Simulation summary

[r²SCAN] Pd2EuSb2 (P4/nmm): main component Vzz of the EFG tensor at Eu = 2.48 ×10²¹ V/m², (Vxx − Vyy)/Vzz at the Eu site = 0.09, Eu quadrupolar coupling constant CQ (absolute value) = 54.2 MHz, highest Eu NQR frequency = 16.2 MHz
[r²SCAN+rVV10] BaGa2I8 (C2/m): main component Vzz of the EFG tensor at Ba = -7.83 ×10²¹ V/m², (Vxx − Vyy)/Vzz at the Ba site = 0.34, Ba quadrupolar coupling constant CQ (absolute value) = 44.7 MHz, highest Ba NQR frequency = 22.8 MHz, main component Vzz of the EFG tensor at Ga = -1.99 ×10²¹ V/m², (Vxx − Vyy)/Vzz at the Ga site = 0.97